Computed values

DFT-r2SCAN gives neutral Zn on the N site (next to 4 Li, 3 Mg and 1 Zn) in ordered LiMg0.5Zn0.5N (space group R3m, rhombohedral) (24-atom simulation cell, with respect to the elemental phases) (remark: doubtful) a formation energy of 7.36 eV.

DFT-r2SCAN predicts that a neutral Ag interstitial in Au4Ag7Sb (space group C2/m, monoclinic) (36-atom simulation cell, with respect to the elemental phases) has a formation energy of 2.07 eV.

DFT-PBEsol gives a neutral Sn-on-Al antisite in La3CoAl3Sn2 (space group P31m) (27-atom cell, from the pure elements) a formation energy of -0.18 eV.

SCAN+rVV10 predicts that the neutral Pd vacancy (site 1 of 3) in Ca2Pd4ZnSb3 (space group P-4m2, tetragonal) (30-atom simulation cell, with respect to the elemental phases) (remark: doubtful: it includes the strain energy of another functional's geometry) has a formation energy of 1.29 eV.

DFT-PBEsol predicts that the neutral Nb vacancy in TiNbCo4Al2 (space group P-4m2, tetragonal) (32-atom simulation cell, with respect to the elemental phases) (remark: doubtful) has a formation energy of 1.16 eV.

PET-MAD-S 1.6 (machine-learned potential) predicts that the neutral Ag vacancy in ordered ZrPdAgIn0.5Al0.5 (space group P-4m2, tetragonal) (32-atom simulation cell, with respect to the elemental phases) has a formation energy of -0.20 eV.

PET-OMAD-S (machine-learned potential) predicts that a neutral Ti-on-In antisite in Ti6InBi (space group Amm2) (32-atom cell, from the pure elements) has a formation energy of 0.93 eV.

DFT-r2SCAN predicts that a neutral Hf interstitial in HfZr2 (space group P6/mmm, hexagonal) (supercell size: 36 atoms, chemical potential limit: Zr-rich) has a formation energy of 4.71 eV.

r2SCAN+D3(BJ)-ATM gives a neutral Te interstitial in Zn6S3Se2Te (space group Cm) (36-atom cell, from the pure elements) a formation energy of 3.36 eV.

DFT-HSE06 gives a neutral Pt interstitial in Zr4IrPt (space group P4/mcc) (24-atom cell, from the pure elements) (remark: doubtful: it includes the strain energy of another functional's geometry) a formation energy of 0.04 eV.

r2SCAN+SOC gives a neutral Xe interstitial in ZrPtAl (space group P-62c) (36-atom cell, from the pure elements) (remark: doubtful: it includes the strain energy of another functional's geometry) a formation energy of 11.01 eV.

MS-B86bl gives the neutral Te vacancy (next to 4 Sr and 2 Y) in Sr4YTe5 (space group I4/m, tetragonal) (30-atom simulation cell, with respect to the elemental phases) (remark: doubtful: it includes the strain energy of another functional's geometry) a formation energy of 3.87 eV.

DFT-r2SCAN predicts that neutral Cu on the Ti site in TiFeCuAl (space group F-43m, cubic) (32-atom simulation cell, with respect to the elemental phases) has a formation energy of -1.05 eV.

optB86b-vdW predicts that the neutral Ta vacancy in Hf2TiTaN (space group P4/mmm, tetragonal) (40-atom simulation cell, with respect to the elemental phases) (remark: doubtful: it includes the strain energy of another functional's geometry) has a formation energy of 1.92 eV.

rev-vdW-DF2 predicts that neutral Pb on the S site (site 3 of 5) in Pb3Cd3S5Se (space group P1, triclinic) (24-atom simulation cell, with respect to the elemental phases) (remark: doubtful: it includes the strain energy of another functional's geometry) has a formation energy of 3.35 eV.

SCAN+rVV10 predicts that neutral Sn on the Ge site (site 1 of 3) in SnGe4O9 (space group C2, monoclinic) (28-atom simulation cell, with respect to the elemental phases) (remark: doubtful: it includes the strain energy of another functional's geometry) has a formation energy of 0.38 eV.